{"compound": "P21/m AuAl(010) with one adsorbed N atom per cell", "system": "160 Å² surface cell, cell with β = 92°", "method": "r²SCAN", "remark": "not checked against measurements; includes a change of the whole surface's reconstruction; a wider cell would probably scatter more", "fraction of reflected electrons that keep their in-plane wavevector": 0.65, "fraction of electrons reflected into another band": 0.34}
{"compound": "Al-terminated CsCl-type NiAl(111) with a flat, clean surface", "system": "128 Å² surface cell", "method": "r²SCAN", "remark": "not checked against measurements", "fraction of reflected electrons that keep their in-plane wavevector": 1, "fraction of electrons reflected into another band": 0.09}